Calculated properties

Calculations on a random alloy of Cu3VAsO8 in P-1 with DFT (r2SCAN) yield a volume per atom of 12 Å^3/atom.